Computed values

r2SCAN+rVV10 predicts that the Au-In-Bi compound Au<sub>2</sub>InBi<sub>2</sub> (P6<sub>3</sub>/mmc, no. 194) has a states at the Fermi level per eV per atom of its element (Au 5d) of 0.10, a states at the Fermi level per eV per atom of its element (In 5s) of 0.14, a states at the Fermi level per eV per atom of its element (In 5p) of 0.33, a states at the Fermi level per eV per atom of its element (Bi 6s) of 0.045 and a states at the Fermi level per eV per atom of its element (Bi 6p) of 0.46.

DFT (r2SCAN) gives the Ba-Rh-In compound BaRhIn<sub>3</sub> (Pnma, no. 62) a states at the Fermi level per eV per atom of its element (Ba 5d) of 0.55, a states at the Fermi level per eV per atom of its element (Rh 4d) of 0.56, a states at the Fermi level per eV per atom of its element (In 5s) of 0.052 and a states at the Fermi level per eV per atom of its element (In 5p) of 0.42.

DFT (r2SCAN) gives B2 nickel monoaluminide (Pm-3m, no. 221) a states at the Fermi level per eV per atom of its element (Ni 3d) of 0.45 and a states at the Fermi level per eV per atom of its element (Al 3p) of 0.24.

DFT (r2SCAN) gives NiRh12Ir3 (P4/mmm) a states at the Fermi level per eV per atom of its element (Ni 3d) of 1.17, a states at the Fermi level per eV per atom of its element (Rh 4d) of 1.05 and a states at the Fermi level per eV per atom of its element (Ir 5d) of 1.04.